First-principles data

Q: What does optB86b-vdW on r2SCAN geometries give for Zn diffusion via vacancies in CuAl<sub>2</sub> (copper dialuminide) [I4/mcm] (on Al's site, paired with a vacancy of Al, rich limits set by the pure elements or spontaneous vacancies, ignoring other compounds) (remark: the same calculation in r2SCAN missed its lab check; diffusion in real samples may be far faster)?
A: The Q with thermal equilibrium vacancies (Cu-rich limit) is 1.65 eV and the Q with thermal equilibrium vacancies (Al-rich limit) is 1.89 eV.

Q: What does r2SCAN give for Pd diffusion via vacancies in NiAl (nickel monoaluminide) [Pm-3m] (on Ni's site, paired with a vacancy of Ni, rich limits set by the pure elements or spontaneous vacancies, ignoring other compounds) (remark: this method missed its lab check; an upper bound; diffusion in real samples may be far faster)?
A: The Q with thermal equilibrium vacancies (Ni-rich limit) is 3.78 eV and the Q with thermal equilibrium vacancies (Al-rich limit) is 2.73 eV.

Task: estimate the RPBE on r2SCAN geometries result for Co diffusion via vacancies in Os (osmium) [P6<sub>3</sub>/mmc] (on Os's site, paired with a vacancy of Os) (remark: the same calculation in r2SCAN missed its lab check on differences between solutes).
Answer: diffusion activation energy at the equilibrium vacancy concentration 5.61 eV and activation energy of diffusion at a fixed vacancy concentration 2.54 eV

Q: What does optB86b-vdW on r2SCAN geometries give for Ag diffusion via vacancies in WSi<sub>2</sub> (tungsten disilicide) [I4/mmm] (on W's site, paired with a vacancy of W, rich limits set by the pure elements or spontaneous vacancies, ignoring other compounds) (remark: the same calculation in r2SCAN missed its lab check; may not be converged with the cell's size; an upper bound; diffusion in real samples may be far faster)?
A: The Q with thermal equilibrium vacancies (W-rich limit) is 9.20 eV and the Q with thermal equilibrium vacancies (Si-rich limit) is 8.28 eV.

Q: What does r2SCAN give for Ni migration by the vacancy mechanism in ZrN [Fm-3m] (on N's site, paired with a vacancy of N, rich limits set by the pure elements or spontaneous vacancies, ignoring other compounds) (remark: this method missed its lab check; diffusion in real samples may be far faster)?
A: The Q with thermal equilibrium vacancies (Zr-rich limit) is 3.04 eV and the Q with thermal equilibrium vacancies (N-rich limit) is 5.25 eV.

Q: What does PBEsol on r2SCAN geometries give for Ni diffusion via vacancies in Ti<sub>5</sub>Si<sub>3</sub> (pentatitanium trisilicide) [P6<sub>3</sub>/mcm] (on Ti's site, paired with a vacancy of Ti, rich limits set by the pure elements or spontaneous vacancies, ignoring other compounds) (remark: the same calculation in r2SCAN missed its lab check; a lower electronic state may exist; diffusion in real samples may be far faster)?
A: The Q with thermal equilibrium vacancies (Ti-rich limit) is 5.41 eV and the Q with thermal equilibrium vacancies (Si-rich limit) is 4.07 eV.

Task: estimate the RPBE on r2SCAN geometries result for Co diffusion via vacancies in WC (tungsten carbide) [P-6m2] (on C's site, paired with a vacancy of C, rich limits set by the pure elements or spontaneous vacancies, ignoring other compounds) (remark: the same calculation in r2SCAN missed its lab check; diffusion in real samples may be far faster).
Answer: Q with thermal equilibrium vacancies (W-rich limit) 4.20 eV and Q with thermal equilibrium vacancies (C-rich limit) 4.60 eV

Q: What does r2SCAN give for Li diffusion via vacancies in RuAl (ruthenium aluminide) [Pm-3m] (on Ru's site, paired with a vacancy of Ru, rich limits set by the pure elements or spontaneous vacancies, ignoring other compounds) (remark: this method missed its lab check; an upper bound; diffusion in real samples may be far faster)?
A: The Q with thermal equilibrium vacancies (Ru-rich limit) is 3.78 eV and the Q with thermal equilibrium vacancies (Al-rich limit) is 2.36 eV.

Task: estimate the PBEsol on r2SCAN geometries result for Al migration by the vacancy mechanism in W [Im-3m] (on W's site, paired with a vacancy of W) (remark: the same calculation in r2SCAN missed its lab check on differences between solutes).
Answer: diffusion activation energy at the equilibrium vacancy concentration 5.19 eV and activation energy of diffusion at a fixed vacancy concentration 1.78 eV

Task: estimate the RPBE on r2SCAN geometries result for W diffusion via vacancies in ZrB<sub>2</sub> (zirconium diboride) [P6/mmm] (on Zr's site, paired with a vacancy of Zr, rich limits set by the pure elements or spontaneous vacancies, ignoring other compounds) (remark: the same calculation in r2SCAN missed its lab check; may not be converged with the cell's size; diffusion in real samples may be far faster).
Answer: Q with thermal equilibrium vacancies (Zr-rich limit) 10.94 eV and Q with thermal equilibrium vacancies (B-rich limit) 7.95 eV

Q: What does r2SCAN give for Au migration by the vacancy mechanism in TaSi2 [P6222] (on Ta's site, paired with a vacancy of Ta, rich limits set by the pure elements or spontaneous vacancies, ignoring other compounds) (remark: this method missed its lab check; an upper bound; diffusion in real samples may be far faster)?
A: The Q with thermal equilibrium vacancies (Ta-rich limit) is 8.58 eV and the Q with thermal equilibrium vacancies (Si-rich limit) is 7.20 eV.

Task: estimate the optB86b-vdW on r2SCAN geometries result for Ti migration by the vacancy mechanism in Cu [Fm-3m] (on Cu's site, paired with a vacancy of Cu) (remark: the same calculation in r2SCAN missed its lab check on differences between solutes).
Answer: diffusion activation energy at the equilibrium vacancy concentration 1.77 eV and activation energy of diffusion at a fixed vacancy concentration 0.63 eV